Computed values

At the AK13 level, I4 Mn1 Rb2 (I4/mmm, No. 139) (remark: not the ground state) shows a hole effective mass m<sub>h</sub>* harmonically averaged over directions of 0.422 m0 and a maximum atom-resolved spin moment of 4.563 Bohr magnetons.